Mg on Hf's site next to Ti on Hf's site in monoclinic HfO2 in P21/c (charge -1, spin 1/2, about C1 symmetry, nucleus: O with 2 Hf at 2.01 to 2.02 Å and 1 Mg at 2.09 Å, 2.7 Å from the atom with the most spin) was studied in DFT-HSE06 (remark: this charge is never the stable one), where its isotropic hyperfine parameter a for ¹⁷O equals -7.56 MHz, its electron–nuclear dipolar coupling constant T for ¹⁷O (A∥ = A_iso + 2T) equals -7.59 MHz, its electric quadrupole interaction constant eQV_zz/h of O-17 equals 1.23 MHz, its EFG asymmetry parameter η equals 0.19, its integrated spin magnetization in the atom's Voronoi volume equals 0.042 electrons and its s-projected spin magnetization within the atom's PAW sphere equals 0.001 electrons.
Os on Zr's site in monoclinic ZrO2 in P21/c (charge -3, spin 1/2, about C1 symmetry, nucleus: O with 2 Zr at 2.03 to 2.18 Å and 1 Os at 2.09 Å, 2.09 Å from the atom with the most spin) was studied in r2SCAN on HSE06 geometries (remark: this charge is never the stable one; in a test radical the isotropic part was over 25% off the all-electron value), where its isotropic hyperfine parameter a for ¹⁷O equals 0.09 MHz and its electron–nuclear dipolar coupling constant T for ¹⁷O (A∥ = A_iso + 2T) equals -1.18 MHz.
Within DFT-HSE06, a H interstitial defect paired with a Zn substitutional on Al (Hᵢ–Zn_Al) in α-aluminum oxide in R3̄c, No. 167 (charge +2, spin 1, about C1 symmetry, nucleus: O with 4 Al at 1.87 to 2.02 Å, 2.49 Å from the atom with the most spin) is found to have an isotropic hyperfine parameter a for ¹⁷O of -9.05 MHz, an electron–nuclear dipolar coupling constant T for ¹⁷O (A∥ = A_iso + 2T) of -10.9 MHz, an electric quadrupole interaction constant eQV_zz/h of O-17 of -0.96 MHz, an EFG asymmetry parameter η of 0.81, an integrated spin magnetization in the atom's Voronoi volume of 0.123 electrons and a s-projected spin magnetization within the atom's PAW sphere of 0.003 electrons.